DFT results

rhombohedral In₂Ta₃S₆ (No. 155) by DFT-r2SCAN → shear modulus of elasticity 26.4 GPa, modulus of elasticity 62.8 GPa, Poisson's ratio ν 0.19, D_calc 6.49 g/cm³, bulk modulus of elasticity 19.2 GPa, universal anisotropy 6.0
tetragonal Y₂Rh₃IrGe₄ (No. 115) by DFT-r2SCAN → shear modulus of elasticity 75.0 GPa, modulus of elasticity 193 GPa, Poisson's ratio ν 0.29, D_calc 9.23 g/cm³, bulk modulus of elasticity 150 GPa, universal anisotropy 0.15
cubic PtGaGe (No. 216) by DFT-r2SCAN → shear modulus of elasticity 24.0 GPa, modulus of elasticity 67.8 GPa, Poisson's ratio ν 0.42, D_calc 10.5 g/cm³, bulk modulus of elasticity 133 GPa, universal anisotropy 0.11
monoclinic CaZr₂F₁₀ (No. 15) by DFT-r2SCAN → shear modulus of elasticity 22.1 GPa, modulus of elasticity 57.7 GPa, Poisson's ratio ν 0.31, D_calc 3.67 g/cm³, bulk modulus of elasticity 47.3 GPa, universal anisotropy 2.7